Computed values

a-La0.67Si0.22Mg0.11O1.09N0.31 by r2SCAN+rVV10 (remark: a learned potential made the glass) → density 5.450 g/cm³, Young's modulus 85.8 GPa, mean coordination of the cations 5.76, mean bond length 2.343 Å, formation energy -3.01 eV/atom
a-Hf0.6Ba0.4O0.64N0.64 by DFT-r2SCAN (remark: a learned potential made the glass) → static dielectric constant 18.0
a-Ga2O3–In2O3–ZnO (38.7 mol% Ga2O3, 29.4 mol% In2O3, 31.9 mol% ZnO) by r2SCAN+rVV10 (remark: a learned potential made the glass) → density 5.913 g/cm³, Young's modulus 101 GPa, mean coordination of the cations 4.87, mean bond length 2.014 Å, formation energy -1.85 eV/atom
a-(Ta2O5)0.369(TiO2)0.298(GeO2)0.284(Nb2O5)0.05 by DFT-r2SCAN (remark: a learned potential made the glass) → static dielectric constant 16.2
a-(Ta2O5)0.573(La2O3)0.245(SiO2)0.182 by r2SCAN+rVV10 (remark: a learned potential made the glass) → density 6.841 g/cm³, Young's modulus 80.7 GPa, mean coordination of the cations 5.99, mean bond length 2.137 Å, formation energy -3.23 eV/atom
a-SiO2–Al2O3–B2O3 (88.3 mol% SiO2, 6.1 mol% Al2O3, 5.6 mol% B2O3) by r2SCAN+rVV10 (remark: a learned potential made the glass) → density 2.256 g/cm³, Young's modulus 63.8 GPa, mean coordination of the cations 3.91, mean bond length 1.613 Å, formation energy -2.93 eV/atom
a-(HfO2)0.621(Y2O3)0.242(SiO2)0.137 by r2SCAN+rVV10 (remark: a learned potential made the glass) → density 7.213 g/cm³, Young's modulus 138 GPa, mean coordination of the cations 6.32, mean bond length 2.166 Å, formation energy -3.72 eV/atom
a-(HfO2)0.636(Ta2O5)0.156(SiO2)0.208 by r2SCAN with HSE06's shift (remark: a learned potential made the glass) → computed Tauc gap 5.21 eV, refractive index at 633 nm 1.972
a-Al0.8B0.2O1.09N0.27 by r2SCAN with HSE06's shift (remark: a learned potential made the glass) → computed Tauc gap 5.37 eV, refractive index at 633 nm 1.721
a-(SnO2)0.696(In2O3)0.242(SiO2)0.062 by r2SCAN+rVV10 (remark: a learned potential made the glass) → density 6.471 g/cm³, Young's modulus 122 GPa, mean coordination of the cations 5.66, mean bond length 2.083 Å, formation energy -1.83 eV/atom
a-(In2O3)0.6(MgO)0.4 by r2SCAN+rVV10 (remark: a learned potential made the glass) → density 6.176 g/cm³, Young's modulus 112 GPa, mean coordination of the cations 5.35, mean bond length 2.128 Å, formation energy -2.00 eV/atom
a-GeO2–ZnO–BaO (79 mol% GeO2, 11 mol% ZnO, 10 mol% BaO) by r2SCAN with HSE06's shift (remark: a learned potential made the glass) → computed Tauc gap 4.34 eV, refractive index at 633 nm 1.714
a-In19Si38Te43 (at.%) by r2SCAN+rVV10 (remark: a learned potential made the glass) → density 4.736 g/cm³, Young's modulus 32.4 GPa, mean coordination 3.10, mean bond length 2.623 Å, formation energy -0.0482 eV/atom
amorphous Ge40S36Se24 by DFT-r2SCAN (remark: a learned potential made the glass) → static dielectric constant 11.7
a-Al0.74Si0.26O1.38N0.17 by r2SCAN with HSE06's shift (remark: a learned potential made the glass) → computed Tauc gap 5.45 eV, refractive index at 633 nm 1.687
amorphous Fe52P22Co18B8 by DFT-r2SCAN (remark: a learned potential made the glass) → density 7.053 g/cm³, mean coordination 11.5, mean bond length 2.482 Å, formation energy -0.128 eV/atom
amorphous C38Si38H24 at 2.109 g/cm³ by r2SCAN+rVV10 (remark: a learned potential made the glass) → Young's modulus 142 GPa, mean bond length 1.915 Å, formation energy 0.0950 eV/atom, pressure -6.1 GPa
a-ZnO–In2O3 (67.5 mol% ZnO, 32.5 mol% In2O3) by r2SCAN with HSE06's shift (remark: a learned potential made the glass) → refractive index at 633 nm 2.170
a-(ZrO2)0.597(HfO2)0.298(Al2O3)0.105 by r2SCAN+rVV10 (remark: a learned potential made the glass) → density 6.268 g/cm³, Young's modulus 141 GPa, mean coordination of the cations 6.13, mean bond length 2.078 Å, formation energy -3.60 eV/atom
a-HfO0.9N0.73 by r2SCAN+rVV10 (remark: a learned potential made the glass) → density 9.818 g/cm³, Young's modulus 161 GPa, mean coordination of the cations 5.93, mean bond length 2.131 Å, formation energy -2.77 eV/atom
amorphous Ga24Sb18Se33Te25 by r2SCAN with HSE06's shift (remark: a learned potential made the glass) → refractive index at 1550 nm 3.224
amorphous Ti72Bi28 oxide by r2SCAN with HSE06's shift (remark: a learned potential made the glass) → computed Tauc gap 3.58 eV, refractive index at 633 nm 2.480
a-SnO2-In2O3 (molar ratio 87:13) by DFT-r2SCAN (remark: a learned potential made the glass) → static dielectric constant 14.7
a-(Ta2O5)0.515(ZrO2)0.227(BaO)0.136(SiO2)0.121 by r2SCAN with HSE06's shift (remark: a learned potential made the glass) → computed Tauc gap 4.78 eV, refractive index at 633 nm 2.040
a-(TiO2)0.83(Al2O3)0.17 by r2SCAN+rVV10 (remark: a learned potential made the glass) → density 3.713 g/cm³, Young's modulus 125 GPa, mean coordination of the cations 5.34, mean bond length 1.908 Å, formation energy -3.26 eV/atom
amorphous La54Al46 oxide by DFT-r2SCAN (remark: a learned potential made the glass) → static dielectric constant 18.0
a-(TiO2)0.683(Nb2O5)0.22(HfO2)0.098 by r2SCAN with HSE06's shift (remark: a learned potential made the glass) → computed Tauc gap 4.13 eV, refractive index at 633 nm 2.314
a-HfO2–ZrO2–TiO2 (47 mol% HfO2, 42 mol% ZrO2, 11 mol% TiO2) by DFT-r2SCAN (remark: a learned potential made the glass) → static dielectric constant 23.7
amorphous Si74Al16B10 oxynitride with 28% N by DFT-r2SCAN (remark: a learned potential made the glass) → static dielectric constant 5.43
a-(Al2O3)0.527(ZrO2)0.26(HfO2)0.214 by r2SCAN+rVV10 (remark: a learned potential made the glass) → density 4.728 g/cm³, Young's modulus 161 GPa, mean coordination of the cations 5.20, mean bond length 1.929 Å, formation energy -3.38 eV/atom
amorphous Hf50Lu28La22 oxide by DFT-r2SCAN (remark: a learned potential made the glass) → static dielectric constant 18.9
a-(HfO2)0.533(Y2O3)0.183(ZrO2)0.284 by r2SCAN with HSE06's shift (remark: a learned potential made the glass) → computed Tauc gap 5.38 eV, refractive index at 633 nm 2.074